DFT results

DFT (r2SCAN) run on (0001) Ta3Mo4 surface in R-3m, film thickness 6.5 Å finished: work function = 3.7 eV
mBEEF run on (10-10) ScOsGe surface in P-62m, film thickness 6.0 Å finished: work function = 4.1 eV
r2SCAN+rVV10 run on (100) PdNi4Cu4 surface in I4/mmm, film thickness 7.6 Å finished: work function = 4.5 eV
PBEsol+SOC run on plutonium monobismuthide (PuBi) in Fm-3m, (110) facet, film thickness 6.7 Å (remark: not the ground state) finished: work function = 3.5 eV
AM05 run on (100) LaRhAsO surface in P4/nmm, film thickness 8.2 Å finished: work function = 3.3 eV
DFT (LDA) run on (11-20) TiPdGe surface in P63mc, film thickness 6.3 Å finished: work function = 4.9 eV
optB88-vdW run on (10-11) Ru2Pt3 surface in R-3m, film thickness 4.7 Å finished: work function = 5.5 eV
hybrid DFT (HSE06) run on (0001) PdAu3 surface in P63/mmc, film thickness 9.4 Å (remark: doubtful) finished: work function = 5.1 eV
DFT (r2SCAN) run on TbGa2 in P6/mmm, (11-20) surface, 4.2 Å film (remark: doubtful: the cell isn't fully relaxed) finished: work function = 3.9 eV
hybrid DFT (HSE06) run on (010) RuSb surface in Pnma, film thickness 3.8 Å finished: work function = 4.8 eV
SG4 run on Y3ZnGa2, slab cut parallel to the (110) plane, thickness: approx. 10 Å finished: work function = 3.5 eV
DFT (LDA) run on (11-20) Ti4CrAlN2 surface in P-6m2, film thickness 5.9 Å (remark: doubtful) finished: work function = 3.0 eV
r2SCAN+rVV10 run on IrPTe in Pmn21, (010) surface, 9.8 Å film finished: work function = 4.9 eV
r2SCAN+SOC run on (100) ScGeTe surface in P4/nmm, film thickness 5.7 Å finished: work function = 4.3 eV
BEEF-vdW run on Hf2CuGa2 in P4/mbm, (100) surface, 9.5 Å film finished: work function = 4.1 eV
DFT (LDA) run on NiAuSn4 in P21/c, (001) surface, 13.2 Å film finished: work function = 4.5 eV